First-principles data

mBJ gives tetragonal ordered In$_{0.5}$Al$_{0.5}$Sb (P$\bar{4}$m2) (remark: doubtful) a m$_e$* of 0.08 m_e.

GGA-PBE predicts that trigonal Cu$_2$InScO$_4$ (P$\bar{3}$1m) has a m$_e$* of 0.63 m_e.

GGA-PBE gives rhombohedral lead metaantimonate (R$\bar{3}$m) (at 1.5 GPa) a m$_e$* of 2.97 m_e.

r²SCAN gives monoclinic Sc$_4$AlGaN$_6$ (C2/m) (remark: doubtful) a m$_e$* of 0.38 m_e.

r²SCAN gives tetragonal Ba$_2$TiSnO$_6$ (P4/mmm) (at 3 GPa) (remark: doubtful) a m$_e$* of 0.73 m_e.

PW91 predicts that trigonal SnSi$_5$C$_6$ (P3m1) ((10$\bar{1}$0) biaxial strain, ε = -3.6%) has a m$_e$* of 0.38 m_e.

PBEsol+D3(BJ) gives trigonal selenium (P3$_1$21) ((0001) biaxial strain, ε = +3%) a m$_e$* of 0.08 m_e.

GGA-PBE predicts that orthorhombic Sn$_2$BiTaO$_6$ (Pmm2) (remark: doubtful) has a m$_e$* of 0.66 m_e.

PBEsol+D3 gives tetragonal BaFCl (P4/nmm) ((100) biaxial strain, ε = -1.5%) a m$_e$* of 0.52 m_e.

revPBE+SOC gives tetragonal strontium magnesium tungstate (under biaxial strain of -3% in the (001) plane, other dimensions fixed) (remark: doubtful) a m$_e$* of 1.34 m_e.

optB88-vdW gives Li3NbS4 (P-43m) (+2.25% biaxial strain in the (001) plane) (remark: doubtful) a m$_e$* of 1.95 m_e.

DFT-LDA predicts that cubic Pb$_2$TiSiO$_6$ (Fm$\bar{3}$m) (remark: doubtful) has a m$_e$* of 1.58 m_e.